Simulation summary

single Re atom on freestanding 1T-HfS₂ monolayer with two S vacancies at nearest sites on opposite faces / rev-vdW-DF2 on r²SCAN+rVV10 geometries (remark: not checked against measurements; leaving the opening costs more) / energy barrier for passing through the monolayer from the landing site: 1.00 eV
4H-SiC in No. 186, technetium dopant on a silicon site, lowest-energy structure taken separately for each charge / r2SCAN (remark: its two charges lie on unlike sites or axes; not checked against measurements) / charge-state transition level (0/-1) referenced to the VBM: 1.95 eV / pressure coefficient of the (0/-1) charge transition level with respect to the valence band edge: 3 meV/GPa / pressure coefficient of the (0/-1) transition level relative to the conduction band, as depth below the CBM: -1 meV/GPa
α-cristobalite SiO₂ (101) with silanol number αOH = 4.9 nm⁻² (single silanols), C atom (in C3H9O3Si; bonded to 3 H and O) of the adsorbed product of the step O-SiMe3* + O3 → O-SiMe2(OOOMe)* (earlier: SiMe3(NMe2) binds at O-H and loses NMe2 as HNMe2), adsorbate coverage of 0.61 per nm² / r²SCAN ΔSCF on r²SCAN+rVV10 geometries (remark: not checked against measurements; the product may have lower forms) / C 1s CLS (reference: C bonded to 3 H and 1 Si in gaseous TMSDMA): 2.81 eV / initial-state C 1s binding-energy shift vs. C bound to 3 H and Si in gas-phase (dimethylamino)trimethylsilane (DMATMS): 3.06 eV / final-state contribution to the C 1s core-level shift relative to C bonded to 3 H and Si in gas-phase SiMe3(NMe2): -0.25 eV
polar Pca2₁ orthorhombic ZrO₂, biaxial strain 0% in the (001) film plane, domain-wall-free switching through Pbcm with oxygen anions penetrating the cation planes / PBEsol (remark: not checked against measurements) / polarisation switching barrier: 137.2 meV per formula unit / Ps along c (ΔP/2): 66.2 μC/cm2
beta-Si3N4 in P63/m, Al on Si's site next to Si on N's site, charge +2, on the N site with 3 Si at 1.73 Å / r2SCAN / mean Bader charge on 2 Si atoms at 4.1 Å from the defect centre: 3.07 e / mean Bader charge on 2 N atoms at 4.2 Å from the defect centre: -2.30 e
amorphous indium gallium zinc oxide with an atomic ratio of In:Ga:Zn = 3:1:2, O atom (neighbours Ga at 1.85 Å (which has 4 O), In at 2.08 Å (5 O), In at 2.10 Å (6 O); 2.51 Å from the defect) at interstitial H (charge -1; as H on metal; nearest metals In at 1.8 Å, In at 2.1 Å, Zn at 2.6 Å, Ga at 3.1 Å and In at 3.2 Å) / r2SCAN (remark: such values missed their lab check; a learned potential made the glass; usually not the lowest form at this charge) / electric quadrupole coupling constant C_Q of the O-17 nucleus: 5.06 MHz / ηQ: 0.21
W(110)/m-HfO₂(010)/W(110) stack with 5.6 extra O atoms per nm², Hf atom (bonded to 7 O at 2.02 to 2.22 Å; 3.3 Å into the monoclinic HfO2(010) from the electrode's outer plane) in a stack / LAK ΔSCF on r²SCAN geometries (remark: atoms' shifts narrowly missed their lab check; one small model of the interface; the shift's zero is unsure by a few tenths of an eV; the frozen core made Hf's shifts 21% too large in test molecules) / Hf 4f BE shift (reference: mean peak position in monoclinic HfO₂(010), 3–5.5 Å from the metal): -0.35 eV
amorphous TiO₂ surface bearing 4.1 OH groups per nm², reaction [C4H9S]* + Ru(tmm)(CO)3 → [C4H9S]Ru(tmm)(CO)2* + CO (Ru(tmm)(CO)3 = tricarbonyl(trimethylenemethane)ruthenium) at a full inhibitor layer of butanethiol (bound by BuSH + OH* → C4H9S* + H2O; 2.7 per nm²), less one molecule per cell,, supercell area 1.46 nm², p_gas = 10 Pa / transition-state theory on optB88-vdW//r²SCAN+rVV10 (remark: not checked against measurements; from a constrained structure, not a true saddle; one patch of a glass that a learned potential made; with estimated vibrations) / log10 of the site-normalized net reaction rate in s⁻¹ at 150 °C, with competing channels neglected: -2.9 / log10 of the site-normalized net reaction rate in s⁻¹ at 250 °C, with competing channels neglected: -2.5 / log10 of the site-normalized net reaction rate in s⁻¹ at 350 °C, with competing channels neglected: -2.2
Ta adatom on CuAl₂-structured Ta₂Si(211) with Si termination, surface atoms repositioned to the most stable arrangement identified in the cell of the ideal termination / r2SCAN (remark: not checked against measurements; may include the magnetism of the slab's underside; uses lower magnetic states in which it wasn't relaxed; this form of the face wouldn't be stable in equilibrium) / effective formation energy at 300 °C relative to the stoichiometric bulk crystal: 0.76 eV
hydrogenated amorphous silicon carbonitride (a-SiCN:H, 21 at.% H, Si₄₆N₃₂C₂₆H₂₈ cell), one Kr atom, one cell's bottleneck, 11 Si/5 C/6 N ring, center 1.73 Å from nearest pristine-glass atom, min. contact 2.34 Å (Kr–H) / r²SCAN+rVV10 (remark: not checked against measurements; the glass is a bond-switching model; counted from a lower form of the glass) / diffusion barrier (highest point on the lowest-barrier path through the glass, relative to the lowest-energy site): 1.40 eV
single gas-phase pair of neutral O and Hf atoms, zero of energy at infinitely separated atoms, lowest electronic state obtained / scalar-relativistic Hartree-Fock (remark: not checked against measurements; lacks spin-orbit coupling, which matters here) / interatomic potential at 0.8 Å: 144.9 eV / interatomic potential at 0.9 Å: 82.19 eV / interatomic potential at 1 Å: 46.70 eV / interatomic potential at 1.1 Å: 25.68 eV / interatomic potential at 1.2 Å: 12.69 eV / interatomic potential at 1.3 Å: 4.667 eV
gas-phase ligand exchange SiH3N(CH3)2 + SiH3N(CH3)2 → SiH2(N(CH3)2)2 + SiH4 / ωB97X-D3(BJ) / 298 K reaction entropy at 1 bar: -36.1 J/(mol K) / ZPE contribution to the enthalpy of reaction: -2.1 kJ mol⁻¹
gas-phase reaction MoCl5 + Si(CH3)(OSiH3)3 → Mo(CH3)Cl4 + SiCl(OSiH3)3, second reactant: a molecular model of a methyl; surface modeled: a low-k organosilicate / r²SCAN-D4//ωB97X-D3(BJ) (remark: not checked against measurements) / enthalpy of reaction at 298 K: -2.4 kJ mol⁻¹
H interstitial in amorphous In-Ga-Zn-O (In:Ga:Zn = 2:3:1) / r2SCAN (remark: a learned potential made the glass; not checked against measurements; the RPA puts such levels lower in energy) / standard deviation across samples of the (+1/-1) charge transition level, using the most stable site for each charge state (hydride only for charge -1): 0.09 eV
initially bare bixbyite In2O3(111), after adsorbing 0.6 HF per nm², 1.78 nm² cell / r²SCAN+rVV10 (remark: from a provisional projection) / mean ICOHP per F-In bond, added F with 2 In neighbors: -2.83 eV / mean ICOBI per F–In bond, added F with 2 In neighbours: 0.30
reaction HBr* → Br* + H* on Si-terminated C54-TiSi2(111) precovered with 18.4 Si per nm², lateral cell area: 1.36 nm² / rev-vdW-DF2 (remark: this method missed its lab check on clean surfaces' barriers; the surface itself rearranges; the layer rearranges into a lower form than its reference; an adsorbed state may be short-lived; the layer is metastable; a lower path, on which other bonds change too, may exist) / forward activation barrier from the adsorbed reactant: 0.38 eV / reverse Ea relative to isolated adsorbed products: 2.27 eV
Ba-doped monoclinic Hf₀.₅Zr₀.₅O₂ (P21/c) with Ba on 3.12% of cation sites and charge-compensating vacancies on 1.56% of O sites, epitaxially strained to the (001) plane of the polar phase at -3% biaxial strain, in its own lowest-energy orientation, single Zr₁₆Hf₁₅BaO₆₃ SQS / LDA (remark: not checked against measurements) / average clamped static dielectric constant: 17.7 / static εzz at fixed strain, z along the film normal, the long axis along z and the twofold axis normal to z: 15.6 / tr(ε∞)/3: 5.20 / minimum principal value of the static relative permittivity tensor at fixed strain: 15.2 / intermediate principal static dielectric constant at constant strain: 18.6 / maximum principal value of the clamped static dielectric tensor (constant strain): 19.4
amorphous indium gallium zinc oxide with an atomic ratio of In:Ga:Zn = 4:1:1, O atom (bonded to 3 In and 1 Ga at 1.84 to 2.46 Å), no defects, quench #2 / HSE06 on r²SCAN geometries (remark: such values missed their lab check; a learned potential made the glass) / electric quadrupole coupling constant C_Q of the O-17 nucleus: 1.86 MHz
single gas-phase pair of neutral Zr and Sn atoms, lowest electronic state found, classical scattering, repulsive part of the potential, Sn projectile on a stationary Zr target, lab-frame energy / scalar-relativistic r²SCAN (remark: not checked against measurements) / cross-section for nuclear stopping at an energy of 230 eV: 607 eV Å² / cross-section for nuclear stopping at an energy of 690 eV: 1130 eV Å² / cross-section for nuclear stopping at an energy of 2301 eV: 2100 eV Å² / cross-section for nuclear stopping at an energy of 6904 eV: 3370 eV Å²
β-Ga₂O₃ (C2/m) with substitutional Ge_Ga at a concentration of 3.2×10²¹ cm⁻³ (8.33% of Ga sites), periodic array of neutral dopants, site beside 4 O, at the undoped r2SCAN lattice, site symmetry m / r2SCAN (remark: not checked against measurements; another form is close in energy, and other methods may prefer it) / spin-orbit-induced change in the band-filling energy EF − Ec of the undoped host at equivalent rigid-band electron doping: 0.000 eV
an isolated pair of neutral As and Tl atoms, lowest electronic state found, spin-unrestricted / scalar-relativistic ωB97M-V (remark: unlike r2SCAN's) / N↑ − N↓ at 0.4 Å separation: 2 / N↑ − N↓ at 0.5 Å separation: 0.00
CHCCHCO(a) → CHCCH(a) + CO(a) on the rhodium (111) surface / r²SCAN+rVV10//rev-vdW-DF2 (remark: the same calculation in rev-vdW-DF2 missed its lab check; the slab's lower magnetic state isn't used) / forward activation barrier from the adsorbed reactant: 0.73 eV / energy of the activated complex relative to the reactant in the gas phase: -3.89 eV
bare Cu(111) slab, Xe atom (no bond to the surface) of reacted XeF2 (split into Xe (with no bond to the surface) and 2 × F (on Cu)), adsorbate coverage of 1.14 per nm² / r²SCAN ΔSCF on r²SCAN+rVV10 geometries (remark: its lab check passed, but had no case like this; other products may be lower) / EB(Xe 3d5/2) (EF = 0, calibrated to one experimental line): 670.04 eV
B1-phase AlN with Zn occupying 12.5% and Ti occupying 12.5% of cation sites, relaxed lattice parameters and positions (zero stress), one Al₃₆Zn₆Ti₆N₄₈ SQS, no configurational averaging / LDA (remark: the same calculation in r2SCAN+rVV10 missed its lab check) / total energy difference with respect to the wurtzite phase: 152.7 meV per formula unit
O interstitial at the coincidence-site-lattice interface between tetragonal MoSi₂(110) and Ti-terminated TiN(111), A = 0.71 nm² per solute, coincidence lattice of 4:9 surface meshes, azimuthal rotation 0.1°, TiN strained by 0.9% and 0.6% / PBEsol (remark: not checked against measurements; an idealized interface, with no sites tried inside the TiN) / segregation energy for the energetically preferred site, interstitial solute in bulk MoSi₂ as reference (negative = stable segregation): -3.66 eV
an extra W atom in amorphous Ru50Zr50, relaxed from the largest voids, mean over sites / r2SCAN (remark: a learned potential made the glass) / net atomic charge of W from Bader analysis, saddle point of the easiest hop: -0.26 e / Bader volume of W at the saddle point of the lowest-barrier hop: 20.4 Å3 / on-site magnetic moment of tungsten at the saddle point of the lowest-activation-energy hop: 0.0 μB / minimum W–neighbour separation at the saddle point of the most facile hop: 2.38 Å
zincblende GaP in No. 216, vacancy–oxygen defect pair (v_Ga–O_P), lowest-energy structure taken separately for each charge / r2SCAN (remark: not checked against measurements) / charge-state transition level (0/-1) referenced to the VBM: 0.34 eV / pressure coefficient of the (0/-1) charge transition level with respect to the valence band edge: -15 meV/GPa / pressure coefficient of the (0/-1) transition level relative to the conduction band, as depth below the CBM: -4 meV/GPa
monoclinic HfO2 in P21/c, W on Hf's site, charge +2, no free-carrier scattering, 1e20 defects/cm³, averaged over directions / PBEsol (partly with r²SCAN force constants) + T-matrix and Boltzmann transport (remark: the same calculation in r2SCAN missed its lab check on dopants that give free carriers; the defect's scattering is probably a little low; the change in the bonds probably reaches beyond the atoms calculated; the host's anharmonic force constants fit less well than usual) / lattice thermal conductivity κL at 200 K: 19.3 W m⁻¹ K⁻¹ / lattice thermal conductivity κL at 400 K: 9.01 W m⁻¹ K⁻¹ / lattice thermal conductivity κL at 600 K: 6.10 W m⁻¹ K⁻¹
diamond cubic Si in Fd-3m, Ge on Si's site next to interstitial F, charge +1, atom: Si with 1 F at 1.75 Å, 2 Si at 2.32 Å and 1 Ge at 2.36 Å, 1.7 Å from the defect / PBEsol ΔSCF on r²SCAN geometries (remark: such values missed their lab check; one k-point can split like atoms by about 0.3 eV; the frozen core may make Si's shifts 10 to 20% too large) / Si 2p core-level binding energy shift from the defect-free crystal: 1.44 eV
substitutional As impurity at a lattice site 4.4 Å beneath the (111) surface of Ir / RPBE on rescaled rev-vdW-DF2 geometries (remark: the same calculation in rev-vdW-DF2 missed its lab check on pure metals) / As-on-Ir defect formation energy E_f (chemical potentials: gas-phase AsH₃ − 3/2 H₂ for As, elemental solid for Ir): 1.19 eV
amorphous InGaZnO4, O atom (bonded to 1 Ga and 3 Zn; 2.87 Å from the defect) at an O vacancy holding two H (charge +2; as one H on metal and a hydroxyl; the missing O was bonded to 3 In and 1 Zn; nearest metals Zn at 1.7 Å, In at 2.2 Å, In at 2.3 Å, In at 2.5 Å and Zn at 3.0 Å) / LAK on r²SCAN geometries (remark: such values missed their lab check; a learned potential made the glass; the sign means little, as η is near 1) / electric quadrupole coupling constant C_Q of the O-17 nucleus: -1.83 MHz
bare TiN(100), reaction Ru(EtCp)2 → C14H17Ru* + H* (by C-H scission, on the surface's metal atoms; Ru(EtCp)2 = bis(ethylcyclopentadienyl)ruthenium) at a full inhibitor layer of 3-hexyne (bound by hexyne → C6H9* + ½ H2; 2.8 per nm²), less one molecule per cell,, 1.78 nm² cell / optB88-vdW//r²SCAN+rVV10 (remark: not checked against measurements; its electronic state is in doubt) / transition-state energy relative to the separated reactants: 0.67 eV / activation barrier from the adsorbed state: 1.90 eV / change in transition-state energy due to the inhibitor (inhibited − uninhibited, most favorable site on each): 0.46 eV